Calculated properties

## (110)-oriented molybdenum with 4.8 × 10¹⁴ hydrogen atoms/cm² added to its bare surface, recoil ejection of MoH from the surface, outward kick normal to the surface on all of MoH including shared ligands, 10 Mo-Mo, 1 Mo-H, 2 H-Mo bonds to the surface, Mo 1.10 Å below the highest atom, A = 0.84 nm², T = 0 K
RPBE on r²SCAN geometries results
remark: the same calculation in r2SCAN missed its lab check on differences between elements' cohesive energies
rigid separation energy of neutral MoH from the surface (no atoms relaxed): 7.97 eV

## fluorinated monoclinic HfO2(001) with 7.6 bridging F per nm², then modified by replacing O with 2 F at 0.9 per nm², recoil ejection of HfF4 from the surface, kick along the outward normal to the entire HfF4 group with the ligands it shares with neighbours, 3 Hf–O and 3 F–Hf surface bonds, Hf 1.70 Å beneath the top atom, cell area 1.06 nm², 0 K
PBEsol on r²SCAN geometries results
remark: not checked against measurements
rigid separation energy of neutral HfF4 from the surface (no atoms relaxed): 10.69 eV

## SiO2(101) (α-cristobalite) with 4.9 single silanols/nm², post-modified with 2.5 HCl/nm², recoil ejection of H3O from the surface, H3O kicked as a whole along the outward surface normal, no covalent bonds to the surface, O 0.99 Å below the highest atom, 1.63 nm² cell, 0 K
PBEsol on r²SCAN geometries results
remark: not checked against measurements; it's an ion on the surface but leaves neutral, so this includes moving an electron
rigid separation energy of neutral H3O from the surface (no atoms relaxed): 6.22 eV

## initially clean asymmetric-dimer Si(100)-p(2×2) with Br added to a coverage of 5.1 × 10¹⁴ atoms/cm², recoil ejection of Br from the surface, topmost Br, bonded to 1 surface Si atom, initial velocity along the outward normal, 1.18 nm² supercell, T = 0 K
RPBE on r²SCAN geometries results
remark: the same calculation in r2SCAN missed its lab check on differences between elements' cohesive energies
unrelaxed removal energy of neutral Br (all atoms fixed): 3.17 eV